Calculated properties

Calculations on the (101) surface of Ni4Au3 (I4/mmm) (8.2 Å film) with DFT (PBEsol) yield a net spin moment of 0.35 μ_B/atom. Calculations on the (1 1 0) surface of monoclinic Co2Pt2Ni7 (C2/m) (d_slab = 9.7 Å) with optPBE-vdW yield a net spin moment of 0.81 μ_B/atom.